According to rev-vdW-DF2, the SiF adsorbate on Ir(111) has a minimum adsorbate–surface Si–Ir distance of 2.33 Å and a F-Si bond length of the adsorbed species of 1.59 Å.